* YWGe3 (P6_3/mmc), germanium 3d core state, reference: germanium, in space group 227: r²SCAN binding energy from the Fermi level 29.23 eV, binding energy shift -0.13 eV, initial state part of the shift 0.20 eV, screening part of the shift -0.33 eV
* AuAl (Pnma), aluminum 2p core state, reference: aluminium, in space group 225: r²SCAN binding energy from the Fermi level 73.28 eV, binding energy shift 0.58 eV, initial state part of the shift 0.47 eV, screening part of the shift 0.11 eV
* CrW3S8 (P-6m2), S 2p core level, reference: 2H-TaS2, in space group 194: r²SCAN binding energy from the Fermi level 161.74 eV, binding energy shift 0.93 eV, initial state part of the shift 0.71 eV, screening part of the shift 0.22 eV
* Sr4V3O10 (Immm), V 2p3/2 core level: r2SCAN+U binding energy from the Fermi level 515.36 eV
* D022 TaAl3 (I4/mmm), aluminum 2p core state, reference: aluminium, in space group 225: r²SCAN binding energy from the Fermi level 72.51 eV, binding energy shift -0.19 eV, initial state part of the shift -0.57 eV, screening part of the shift 0.38 eV
* omega-Ti, titanium 2p core state, reference: titanium, in space group 194: r²SCAN binding energy from the Fermi level 453.65 eV, binding energy shift -0.15 eV, initial state part of the shift -0.19 eV, screening part of the shift 0.04 eV
* Y2IrPtSi4 (Amm2), yttrium 3d5/2 core state: HSE06 binding energy from the Fermi level 155.28 eV
* CaGa3Al (I4mm), calcium 2p3/2 core state: HSE06 binding energy from the Fermi level 345.59 eV
* FeNiP (P-62m), nickel 2p core state, reference: NiAl, in space group 221: r²SCAN binding energy from the Fermi level 853.31 eV, binding energy shift 0.51 eV, initial state part of the shift 0.58 eV, screening part of the shift -0.07 eV
* MnP-type NiSi (Pnma), nickel 2p core state, reference: NiAl, in space group 221: r²SCAN binding energy from the Fermi level 853.60 eV, binding energy shift 0.80 eV, initial state part of the shift 0.77 eV, screening part of the shift 0.03 eV
* CsCl-type RhAl, aluminum 2p3/2 core state: HSE06 binding energy from the Fermi level 73.32 eV
* In4SbAs3 (P-43m), indium 3d core state, reference: indium, in space group 139: r²SCAN binding energy from the Fermi level 443.92 eV, binding energy shift 0.02 eV, initial state part of the shift -0.28 eV, screening part of the shift 0.30 eV
* cubic Laves phase CaIr2, calcium 2p core state, reference: calcium, in space group 225: r²SCAN binding energy from the Fermi level 344.53 eV, binding energy shift -1.67 eV, initial state part of the shift -2.51 eV, screening part of the shift 0.84 eV
* Ti5Al2C3 (R-3m), Ti 2p core level, reference: titanium, in space group 194: r²SCAN binding energy from the Fermi level 453.89 eV, binding energy shift 0.09 eV, initial state part of the shift -0.23 eV, screening part of the shift 0.32 eV
* L21 Co2MnSn, manganese 2p core state, reference: ferromagnetic MnP, in space group 62: r²SCAN binding energy from the Fermi level 638.36 eV, binding energy shift -0.34 eV, initial state part of the shift -0.99 eV, screening part of the shift 0.66 eV
* AuCrTe4 (P2/m), tellurium 3d core state, reference: NiTe2, in space group 164: r²SCAN binding energy from the Fermi level 572.72 eV, binding energy shift 0.10 eV, initial state part of the shift -0.17 eV, screening part of the shift 0.27 eV
* Ta2Se3 (P21/m), Se 3d core level, reference: 2H-NbSe2, in space group 194: r²SCAN binding energy from the Fermi level 54.32 eV, binding energy shift 1.22 eV, initial state part of the shift 1.00 eV, screening part of the shift 0.22 eV
* Zr2Zn (I4/mmm), zirconium 3d core state, reference: zirconium, in space group 194: r²SCAN binding energy from the Fermi level 178.91 eV, binding energy shift 0.11 eV, initial state part of the shift 0.12 eV, screening part of the shift -0.01 eV
* Ni7Si (Fm-3m), nickel 2p core state, reference: NiAl, in space group 221: r²SCAN binding energy from the Fermi level 852.33 eV, binding energy shift -0.47 eV, initial state part of the shift 0.07 eV, screening part of the shift -0.54 eV
* VTe2 (C2/m), vanadium 2p core state, reference: vanadium, in space group 229: r²SCAN binding energy from the Fermi level 511.74 eV, binding energy shift -0.36 eV, initial state part of the shift 0.44 eV, screening part of the shift -0.80 eV
* B2 MnNi, nickel 2p core state, reference: NiAl, in space group 221: r²SCAN binding energy from the Fermi level 852.62 eV, binding energy shift -0.18 eV, initial state part of the shift 0.77 eV, screening part of the shift -0.95 eV
* Ta4AlC2 (Cmcm), aluminum 2p core state, reference: aluminium, in space group 225: r²SCAN binding energy from the Fermi level 71.38 eV, binding energy shift -1.32 eV, initial state part of the shift -1.53 eV, screening part of the shift 0.21 eV
* Mn2Ga5 (P4/mbm), Ga 2p core level, reference: gallium, in space group 64: r²SCAN binding energy from the Fermi level 1116.45 eV, binding energy shift 0.05 eV, initial state part of the shift 0.06 eV, screening part of the shift -0.01 eV
* AlB2-type VB2, boron 1s core state, reference: ZrB2, in space group 191: r²SCAN binding energy from the Fermi level 188.24 eV, binding energy shift 0.34 eV, initial state part of the shift 0.35 eV, screening part of the shift -0.01 eV
* Li2Ta3N5 (C2/m), tantalum 4f core state, reference: tantalum, in space group 229: r²SCAN binding energy from the Fermi level 24.00 eV, binding energy shift 2.40 eV, initial state part of the shift 2.23 eV, screening part of the shift 0.17 eV
* CoSn (P6/mmm), tin 3d core state, reference: white tin, in space group 141: r²SCAN binding energy from the Fermi level 485.14 eV, binding energy shift 0.24 eV, initial state part of the shift 0.10 eV, screening part of the shift 0.14 eV
* L12 TiAl3, titanium 2p core state, reference: titanium, in space group 194: r²SCAN binding energy from the Fermi level 453.92 eV, binding energy shift 0.12 eV, initial state part of the shift 0.17 eV, screening part of the shift -0.05 eV
* MnRuAs (P-62m), Ru 3d core level, reference: ruthenium, in space group 194: r²SCAN binding energy from the Fermi level 279.52 eV, binding energy shift -0.48 eV, initial state part of the shift -0.69 eV, screening part of the shift 0.20 eV
* Ti3GaC2 (P63/mmc), Ga 2p core level, reference: gallium, in space group 64: r²SCAN binding energy from the Fermi level 1115.70 eV, binding energy shift -0.70 eV, initial state part of the shift -0.72 eV, screening part of the shift 0.02 eV
* Bi2SbTe3 (P-3m1), antimony 3d core state, reference: antimony, in space group 166: r²SCAN binding energy from the Fermi level 528.20 eV, binding energy shift 0.00 eV, initial state part of the shift -0.22 eV, screening part of the shift 0.22 eV
* Sr2Sc2Si2O (I4/mmm), Sr 3d core level, reference: strontium, in space group 225: r²SCAN binding energy from the Fermi level 133.29 eV, binding energy shift -0.91 eV, initial state part of the shift -1.28 eV, screening part of the shift 0.37 eV
* Ni7PdSi8 (P-1), palladium 3d core state, reference: palladium, in space group 225: r²SCAN binding energy from the Fermi level 337.93 eV, binding energy shift 2.85 eV, initial state part of the shift 2.10 eV, screening part of the shift 0.75 eV